First-principles data

the study of adsorption in HSE06+D4 (starting from r2SCAN+rVV10's structures) run on chalcopyrite cadmium tin phosphide [No. 122], (0 0 1) facet finished: HSE06-D4 adsorption energy of CO = -0.31 eV
the study of adsorption in HSE06+D4 (starting from r2SCAN+rVV10's structures) run on orthorhombic AlGaP₂S₈ [No. 16], (0 0 1) facet (remark: on one of two sides that nearly tie) finished: HSE06-D4 adsorption energy of CO = -0.16 eV
the study of adsorption in HSE06+D4 (starting from r2SCAN's structures) run on tetragonal AgZnGaSe₃ (silver zinc gallium selenide) [No. 122], (1 1 0) facet, slab: large finished: HSE06-D4 adsorption energy of CO = -0.40 eV
the study of adsorption in HSE06+D4 (starting from r2SCAN+rVV10's structures) run on tetragonal Cs₄AuCl₃ (cesium gold chloride) [No. 123], (2 1 4) facet, slab: large finished: HSE06-D4 adsorption energy of CO = -0.22 eV